Computed values

DFT-PBEsol gives In2Ga2AlSb5 (Imm2) a bulk modulus of 48 GPa.
PET-OMat-S (machine-learned potential) predicts that monoclinic Ca2 Ni2 V1 (C2/m) has a bulk modulus of 56 GPa.
DFT-PBEsol predicts that CsAgH3 (I4/mmm) has a bulk modulus of 14 GPa.
DFT-PBEsol gives RbMgAsBr6 (P312) a bulk modulus of 14 GPa.
PET-OMat-S (machine-learned potential) predicts that tetragonal Co1 Rh1 Ta2 (P4/mmm) has a bulk modulus of 215 GPa.
PBE0-1/3 gives triclinic ordered Co2AsPSe0.5S1.5 (P1) a bulk modulus of 144 GPa.
DFT-PBEsol predicts that orthorhombic Ag1 Bi2 Co1 In2 (F222) has a bulk modulus of 75 GPa.
DFT-PBEsol predicts that hexagonal Ni1 P1 Ti1 (P-6m2) has a bulk modulus of 185 GPa.
MACE-MPA-0 (machine-learned potential) predicts that tetragonal Ge1 Ti1 Zr1 (I4/mmm) has a bulk modulus of 117 GPa.
PET-OMAD-S (machine-learned potential) predicts that orthorhombic ordered W0.5Mo0.5Pt (Pmm2) has a bulk modulus of 298 GPa.
GAM predicts that rhombohedral Ba1 Li3 P3 Sr2 (R32) has a bulk modulus of 36 GPa.
DFT (r2SCAN) predicts that calcite LuBO3 (R-3c) has a bulk modulus of 160 GPa.
PET-OMAD-S+D3(BJ) (machine-learned potential) gives orthorhombic titanium orthosilicate (Cmmm) a bulk modulus of 258 GPa.
DFT-PBEsol predicts that Sc3Co2Ga (P4/mmm) has a bulk modulus of 107 GPa.
DFT-PBEsol gives orthorhombic Al4 Cd1 Pd1 Y2 (Amm2) a bulk modulus of 91 GPa.
DFT-PBEsol gives monoclinic Cs2 In1 Te2 Tl1 (Pm) (1 + 1 superlattice) a bulk modulus of 15 GPa.
DFT-PBEsol gives orthorhombic In1 Rb1 Se1 (Cmcm) a bulk modulus of 24 GPa.
PET-MAD-S 1.6 (machine-learned potential) predicts that tetragonal Cu2 Ga1 Ti1 (P4/mmm) has a bulk modulus of 119 GPa.
DFT-PBEsol predicts that InGaAlAs3 (Cm) has a bulk modulus of 65 GPa.
MACE-MPA-0 (machine-learned potential) gives tetragonal Eu1 I1 O4 Sb2 (P4/mmm) a bulk modulus of 77 GPa.
MACE-MPA-0 (machine-learned potential) predicts that rhombohedral Bi1 In1 Pd3 Sn1 (R3) has a bulk modulus of 68 GPa.
DFT (LDA) gives rhombohedral Cs2 O3 Pb2 (R-3m) a bulk modulus of 27 GPa.
DFT-PBEsol gives Ba2Cd3Ag (R-3m) a bulk modulus of 37 GPa.
PET-OMAD-S+D3(BJ) (machine-learned potential) gives In2P2S2Te3Se3 (P1) (remark: doubtful: it relaxed to a cell whose proportions differ from the given one's by over 8%) a bulk modulus of 28 GPa.
MACE-MPA-0 (machine-learned potential) predicts that NbZr3Ga2 (Fmm2) has a bulk modulus of 103 GPa.
DFT-PBEsol gives trigonal La3 N2 S1 (P-3m1) a bulk modulus of 114 GPa.
PET-OMat-S (machine-learned potential) gives tetragonal Ag1 Sc1 Se2 (P-421m) a bulk modulus of 57 GPa.
DFT-PBEsol predicts that trigonal Al1 Mo4 Nb1 (P-3m1) has a bulk modulus of 225 GPa.
hybrid DFT (HSE06) gives tetragonal Ag2 Be1 Sn1 Te4 (I-42m) a bulk modulus of 44 GPa.
hybrid DFT (HSE06) predicts that cubic ordered NbW0.5Mo0.5 (Fm-3m) has a bulk modulus of 246 GPa.
DFT-PBEsol gives tetragonal Ag1 Se2 Y1 (P-421m) a bulk modulus of 58 GPa.
DFT-PBEsol predicts that monoclinic Al2 Ga3 In1 Sb6 (Cm) has a bulk modulus of 50 GPa.